Q: What does DFT-r2SCAN give for PbSn$_{2}$ZnTe$_{4}$ (Pmm2, no. 25)?
A: The volume is 32.0 Å³ per atom.

Task: estimate the DFT-PBEsol result for Tl$_{2}$SCl$_{4}$Br$_{2}$ (I4/mmm, no. 139) (remark: doubtful).
Answer: hole mass (harmonic mean over directions) 1.155 m_e